Computed values

DFT-r2SCAN gives Ir2GaAl (P4/mmm) a shear modulus of 61 GPa and a modulus of elasticity of 168 GPa. DFT-r2SCAN gives the (12-1) facet of Ca3ScAlSiS8 (P2_1/m) a surface energy σ of 0.69 J m-2. DFT-r2SCAN predicts that NiHf7O16 (C2/c) has a calculated E_gap of 1.45 eV. r2SCAN+rVV10 predicts that the (11-20) surface of RaBON (R3c) has a semilocal ionization energy of 2.04 eV and a semilocal electron affinity χ = E_vac − E_C of -0.57 eV. DFT-HSE06 predicts that gadolinite-(Y) (Y2Be2FeSi2O10) has a mean atomic volume of 10.4 Å^3/atom. DFT-HSE06 predicts that K2SrTeI2 (Ibam) has a calculated E_gap of 3.55 eV. DFT-r2SCAN predicts that Co2Ir5Ge (Amm2) has a theoretical density of 17.64 g cm⁻³, an energy relative to the most stable decomposition products of 148 meV/atom, a cohesive energy of 6.06 eV per atom and a N(E_F) of 0.64 per eV per atom. HSEsol predicts that Ag15Cd8ZnAlGe7Se32 (P1) has a mean atomic volume of 25.6 Å^3/atom. DFT-r2SCAN gives the (101) facet of Li12PtMo5O24 (P1) (remark: may be polar) a surface energy σ of 0.51 J m-2. r2SCAN+rVV10 gives NaMoAs (P6_3/m) a theoretical density of 4.62 g cm⁻³, an energy relative to the most stable decomposition products of 54 meV/atom and a cohesive energy of 3.75 eV per atom. r2SCAN+rVV10 gives the (11-4) facet of PbZn(BO3)2 (P2/c) (remark: about 0.4 eV less on a face of like energy) a semilocal ionization energy of 7.48 eV and a semilocal electron affinity χ = E_vac − E_C of 5.96 eV. DFT-r2SCAN predicts that Ti3W2C4N (Pmma) has a net magnetization of 0.00 μB per atom. r2SCAN+rVV10 gives CsZr6BCl14 (Cmce) a theoretical density of 3.77 g cm⁻³, an energy relative to the most stable decomposition products of -41 meV/atom and a cohesive energy of 4.96 eV per atom. r2SCAN+rVV10 predicts that Ir2Si3Te3 (R-3) has a net magnetization of 0.00 μB per atom. DFT-r2SCAN gives Mn6B5C (Amm2) a maximum magnetic moment on an individual atom of 2.43 Bohr magnetons, a J_s of 1.59 T, an abs((N_↑ − N_↓)/(N_↑ + N_↓)) at E_F of 8 % and a min(E_non-FM) − E_FM of 7 meV per magnetic atom. r2SCAN+rVV10 predicts that In3TeSe3 (R-3) has a formation energy per atom of -0.50 eV per atom. DFT-r2SCAN predicts that L21 Co2NbGa has a theoretical density of 8.96 g cm⁻³, an energy relative to the most stable decomposition products of -116 meV/atom, a cohesive energy of 5.03 eV per atom and a N(E_F) of 0.20 per eV per atom. DFT-r2SCAN predicts that an interstitial He atom (He_i) in NaZr6Co3NiSiAs6 (P3m1) has an E_b of one added He atom of -0.34 eV, a lattice volume expansion due to a single helium interstitial of 4.2 Å³ and a change in total magnetic moment of the cell on adding one He atom of 0.00 Bohr magnetons. DFT-r2SCAN predicts that TaPt2 (P-3m1) has a formation energy per atom of -0.41 eV per atom. DFT-r2SCAN gives Mo5Al22 (Fdd2) a formation energy per atom of -0.28 eV per atom. r2SCAN+rVV10 gives the (10-17) facet of LaThC2 (R-3m) a work function of 2.74 eV. BEEF-vdW against the same mixture relaxed again predicts that V2Re (I4/mmm) (compare: mixture) has a BEEF-vdW energy relative to the mixture of competing phases of -10 meV/atom. r2SCAN+rVV10 predicts that the (001) facet of PtRuP8F24 (C2) (remark: perhaps lowered by a distortion) has a surface energy σ of 0.09 J m-2. r2SCAN+rVV10 gives the (011) facet of Ti(NO3)4 (P2_1/c) an IP of 9.04 eV.